AlIn₂Ga₃N₆ in No. 8, +0.5% [100] uniaxial strain by DFT (PBE) => average volume per atom 13.0 Å3/atom